According to DFT (r2SCAN), BaRhPt₂In₄ in #166 has a mean atoms-in-molecules (AIM) basin volume for Ba of 30.7 Å³, a mean atoms-in-molecules (AIM) basin volume for Rh of 17.8 Å³, a mean atoms-in-molecules (AIM) basin volume for Pt of 25.8 Å³ and a mean atoms-in-molecules (AIM) basin volume for In of 21.2 Å³.